Calculated properties

GaBNP (space group P3m1), under an applied pressure of 10 GPa by MACE-MPA-0 (machine-learned potential) -> lowest zone-center optical phonon frequency (negative if imaginary) 123.8 cm-1